First-principles data

amorphous HfO2 on amorphous SiO2, O atom (bonded to 3 Hf at 2.04 to 2.16 Å; 1.8 Å from the defect's centre; 3.4 Å into the amorphous HfO2 from the interface) at an O vacancy (charge +2; 2.7 Å into the amorphous HfO2 from the interface) in a stack by HSE06 ΔSCF (remark: atoms' shifts narrowly missed their lab check; one small model of the interface; includes a wider rearrangement of the stack) => O 1s core-electron binding energy shift (ΔCEBE), zeroed at the interior average of the amorphous HfO2 film without the defect 0.88 eV
alpha-SnO (P4/nmm), interstitial H, charge +1, atom: O with 1 H at 0.99 Å and 3 Sn at 2.24 to 2.34 Å, 1.0 Å from the defect by r²SCAN ΔSCF (remark: such values missed their lab check) => EB(O 1s) − EB(O 1s, perfect crystal) 1.58 eV, initial-state contribution to the O 1s core-level shift relative to the perfect crystal 0.98 eV, core-hole screening component of the oxygen 1s XPS chemical shift vs. the defect-free crystal 0.60 eV
amorphous InGaZnO4 with a surface OH density of 6.9 nm⁻², O atom (in C2H7InNO; bonded to H and In; accepting an H bond from O, donating an H bond to O) of the adsorbed product of the step O-In(NMe2)2* + H2O → O-In(NMe2)(OH)* + HNMe2 (earlier: In(NMe2)3 monomer binds at O-H and loses NMe2 as HNMe2), surface coverage 0.86 nm⁻² by HSE06 ΔSCF on r²SCAN+rVV10 geometries (remark: not checked against measurements; one small patch, and a learned potential made the glass; the surface is metastable, as it has a lower form; the product may have lower forms) => XPS chemical shift of O 1s vs. O bonded to 2 H in H2O(g) -3.56 eV
c-elemental silicon, C_{Si}–O_{i}, charge 0, atom: O with 2 Si at 1.61 to 1.63 Å, part of the defect by PBEsol ΔSCF on r²SCAN geometries (remark: such values missed their lab check; one k-point can split like atoms by about 0.3 eV) => ΔEB(O 1s) relative to O_i (q = 0) 0.16 eV
metal-insulator-metal stack of monoclinic (010) ZrO2 with (001) TiN electrodes and an additional oxygen dose of 5.5 × 10¹⁴ atoms/cm², O atom (bonded to 3 Ti at 1.88 to 2.05 Å; bonded to the added Ti; 1.8 Å into the monoclinic ZrO2(010) from the electrode's outer plane) at Ti on Zr's site (3.0 Å into the monoclinic ZrO2(010) from the electrode's outer plane) in a stack by LAK ΔSCF on r²SCAN geometries (remark: atoms' shifts narrowly missed their lab check; one small model of the interface) => O 1s core-level shift relative to the same atom in the defect-free structure 0.22 eV
amorphous Al2O3 on amorphous In3GaZn2O8, O atom (bonded to 3 Al at 1.73 to 1.89 Å; 2.9 Å from the defect's centre; 3.2 Å into the amorphous Al2O3 from the interface) at an O vacancy with added N (charge -1; 5.3 Å into the amorphous Al2O3 from the interface) in a stack by r²SCAN ΔSCF on HSE06 geometries (remark: atoms' shifts narrowly missed their lab check; one small model of the interface) => O 1s core-level shift relative to the same atom in the defect-free structure -0.47 eV
HfO2 on Si(110) with an interfacial SiO2 layer, O atom (bonded to 2 Si at 1.62 to 1.65 Å with an angle of 139°; 3.3 Å from the defect's centre; 0.6 Å into the amorphous SiO2 from the Si/SiO2 interface at the channel's lower face) at a Si dangling bond (backed by three Si, a centre of the Pb family) (charge 0; spin moment 1 μB; 0.9 Å into the Si from the Si/SiO2 interface at the channel's lower face) in a stack by HSE06 ΔSCF (remark: atoms' shifts narrowly missed their lab check; one small model of the interface; the mean of any spin-split line) => O 1s core-level shift relative to the same atom in the defect-free structure 0.02 eV
amorphous In-Ga mixed oxide with a molar In-to-Ga ratio of 1:1, O atom (neighbours Ga at 1.87 Å (which has 4 O), In at 2.15 Å (6 O), In at 2.19 Å (6 O); 3.26 Å from the defect) at an O vacancy (charge +2; the missing O was bonded to 1 In and 2 Ga; nearest metals Ga at 1.8 Å, In at 2.3 Å, Ga at 2.7 Å, Ga at 2.8 Å and In at 3.2 Å) by LAK ΔSCF on r²SCAN geometries (remark: not checked against measurements; a learned potential made the glass; includes a lasting rearrangement of the glass; without the cell's charged background, about 0.2 eV higher per unit of positive charge) => ΔBE(O 1s) relative to the O mean in the defect-free film -0.83 eV
amorphous mixed oxide of indium, gallium and zinc in the atomic proportions 3:1:2, O atom (neighbours Ga at 1.85 Å (which has 3 O), Ga at 1.93 Å (4 O), Zn at 2.02 Å (4 O), Zn at 2.49 Å (5 O); 2.69 Å from the defect) at an O vacancy holding one H (charge +1; as H on metal; the missing O was bonded to 1 In, 1 Ga and 2 Zn; nearest metals Ga at 1.7 Å, In at 2.2 Å, Zn at 2.9 Å, Zn at 3.0 Å and Zn at 3.0 Å) by HSE06 ΔSCF on r²SCAN geometries (remark: not checked against measurements; a learned potential made the glass; includes a lasting rearrangement of the glass; without the cell's charged background, about 0.2 eV higher per unit of positive charge) => ΔBE(O 1s) relative to the O mean in the defect-free film 0.47 eV
zircon (ZrSiO4), Al_{Si}, charge -1, atom: O with 1 Al at 1.73 Å and 2 Zr at 2.04 to 2.20 Å, 1.7 Å from the defect by PBEsol ΔSCF on r²SCAN geometries (remark: such values missed their lab check) => EB(O 1s) − EB(O 1s, perfect crystal) -1.09 eV
B4 zinc monoxide, Sb_{Zn}, charge +3, atom: O with 1 Sb at 1.93 Å and 3 Zn at 2.08 to 2.16 Å, 1.9 Å from the defect by HSE06 ΔSCF on r²SCAN geometries (remark: such values missed their lab check) => EB(O 1s) − EB(O 1s, perfect crystal) 2.49 eV
SiO2 on 4H-SiC(0001) and (000-1), O atom (bonded to 1 C at 1.39 Å and 1 Si at 1.64 Å with an angle of 104°; bonded to the added C; 2.0 Å into the amorphous SiO2 from the interface at the C face (000-1) of 4H-SiC) at interstitial C (charge -1; spin moment 1 μB; 1.8 Å into the amorphous SiO2 from the interface at the C face (000-1) of 4H-SiC) in a stack by r²SCAN ΔSCF on HSE06 geometries (remark: atoms' shifts narrowly missed their lab check; one small model of the interface; the mean of any spin-split line) => O 1s core-electron binding energy shift (ΔCEBE), zeroed at the interior average of the amorphous SiO2 film without the defect -1.14 eV
alpha-Al2O3 (R-3c), Mg on Al's site, charge -1, atom: O with 3 Al at 1.81 to 1.92 Å and 1 Mg at 1.95 Å, 1.9 Å from the defect by PBEsol ΔSCF on r²SCAN geometries (remark: such values missed their lab check) => EB(O 1s) − EB(O 1s, perfect crystal) -0.85 eV
amorphous La2O3 on amorphous SiO2, O atom (bonded to 2 Si at 1.62 to 1.64 Å with an angle of 124°; 6.2 Å into the amorphous SiO2 from the interface) in a stack by r²SCAN ΔSCF on HSE06 geometries (remark: atoms' shifts narrowly missed their lab check; one small model of the interface; includes this model's interface dipole) => O 1s binding energy shift relative to the average inside the amorphous La2O3 4.11 eV
bare NiSi(010), in the setting Pnma, whose b is the shortest axis, O atom (bonded to H and C, and to Si of the surface; donating an H bond to O) of intact adsorbed acetylacetone (enol), coverage 0.89 per nm² by PBEsol ΔSCF on r²SCAN+rVV10 geometries (remark: not checked against measurements; the thin slab distorts; the surface is metastable, as it has a lower form) => core-level O 1s binding-energy shift (relative to O bonded to H and C in gaseous Hacac, after adding the adsorbate-free surface's work function) -0.60 eV
alpha-quartz silicon(IV) oxide, Zr_{Si}–H_{i}, charge +1, atom: O with 1 H at 0.99 Å, 1 Si at 1.70 Å and 1 Zr at 2.13 Å, 1.0 Å from the defect by PBEsol ΔSCF on r²SCAN geometries (remark: such values missed their lab check) => EB(O 1s) − EB(O 1s, perfect crystal) 2.73 eV
amorphous mixed oxide of indium, gallium and zinc in the atomic proportions 1:3:6, O atom (neighbours Ga at 1.83 Å (which has 3 O), Zn at 2.04 Å (4 O), Zn at 2.12 Å (4 O), Zn at 2.21 Å (3 O); 2.49 Å from the defect) at an O vacancy (charge 0; the missing O was bonded to 1 Ga and 3 Zn; nearest metals Zn at 1.4 Å, Zn at 1.6 Å, Zn at 2.0 Å, Ga at 2.5 Å and Zn at 2.9 Å) by LAK ΔSCF on r²SCAN geometries (remark: not checked against measurements; a learned potential made the glass) => ΔBE(O 1s) relative to the O mean in the defect-free film 0.32 eV
amorphous mixed oxide of indium, gallium and zinc in the atomic proportions 5:1:6, O atom (neighbours Ga at 1.89 Å (which has 5 O), Zn at 1.94 Å (4 O), Zn at 2.07 Å (5 O), In at 2.21 Å (5 O); 3.53 Å from the defect) at interstitial H (charge -1; as H on metal; nearest metals In at 1.9 Å, In at 1.9 Å, In at 2.8 Å, Zn at 3.0 Å and Zn at 3.2 Å) by r²SCAN ΔSCF (remark: not checked against measurements; a learned potential made the glass; usually not the lowest form at this charge; without the cell's charged background, about 0.2 eV higher per unit of positive charge) => ΔBE(O 1s) relative to the O mean in the defect-free film 0.16 eV
orthorhombic Hf0.5Zr0.5O2(100)/amorphous SiO2 stack, O atom (bonded to 1 Si at 1.61 Å and 1 Zr at 2.06 Å with an angle of 122°; 2.5 Å from the defect's centre; 0.5 Å into the amorphous SiO2 from the interface) at an O vacancy (charge -2; 1.8 Å into the orthorhombic Hf0.5Zr0.5O2 from the interface) in a stack by r²SCAN ΔSCF on HSE06 geometries (remark: atoms' shifts narrowly missed their lab check; one small model of the interface; the alloy is an ordered stand-in; includes this model's interface dipole) => core-level O 1s binding-energy shift (relative to the mean line inside the orthorhombic Hf0.5Zr0.5O2 without the defect) -0.85 eV
wurtzite aluminium nitride, O_{N}–O_{N}, charge -2, atom: O with 3 Al at 1.74 to 1.87 Å, part of the defect by PBEsol ΔSCF on r²SCAN geometries (remark: such values missed their lab check) => O 1s core-level binding energy shift relative to substitutional O on the N site in charge state +1 -3.15 eV
4H-carborundum, Cl_{C}–O_{i}, 4H polytype, charge +1, on the C site with 4 Si at 1.89 Å, atom: O with 2 Si at 1.64 Å, part of the defect by PBEsol ΔSCF on r²SCAN geometries (remark: such values missed their lab check) => O 1s core-level binding energy shift relative to substitutional O on the C site in charge state +2 -3.04 eV
TiN(001)/HfO2(010)/TiN(001) heterostructure with HfO2 in the monoclinic phase, added O atom (bonded to 3 Hf at 2.10 to 2.20 Å and 1 Ti at 2.16 Å; 2.1 Å into the monoclinic HfO2(010) from the electrode's outer plane) at interstitial O (2.1 Å into the monoclinic HfO2(010) from the electrode's outer plane) in a stack by r²SCAN ΔSCF (remark: atoms' shifts narrowly missed their lab check; one small model of the interface; the stack has a lower, rebuilt form; includes a wider rearrangement of the stack; atoms move off their sites; the shift's zero is unsure by a few tenths of an eV) => O 1s core-level shift relative to the mean binding energy 3 to 5.5 Å from the metal in defect-free monoclinic HfO2(010) 0.20 eV
amorphous In-Ga-Zn oxide (In:Ga:Zn = 4:2:3), O atom (neighbours Ga at 1.87 Å (which has 5 O), Zn at 1.97 Å (4 O), In at 2.11 Å (6 O); 3.07 Å from the defect) at an O vacancy (charge 0; the missing O was bonded to 1 In, 1 Ga and 1 Zn; nearest metals In at 1.4 Å, Zn at 1.9 Å, Zn at 2.7 Å, Ga at 3.1 Å and In at 3.4 Å) by r²SCAN ΔSCF (remark: not checked against measurements; a learned potential made the glass) => ΔBE(O 1s) relative to the O mean in the defect-free film -0.91 eV
SiO2/Si(111) stack (structure 2), O atom (bonded to 2 Si at 1.61 to 1.62 Å with an angle of 130°; 4.9 Å into the amorphous SiO2 from the interface) in a stack by PBEsol ΔSCF on HSE06 geometries (remark: atoms' shifts narrowly missed their lab check; one small model of the interface) => O 1s binding energy shift relative to the average inside the amorphous SiO2 -0.19 eV, ΔEB(O 1s, initial state) relative to the amorphous SiO2 interior mean -0.15 eV, ΔBE(O 1s) from final-state screening (vs. a-SiO2 interior average) -0.04 eV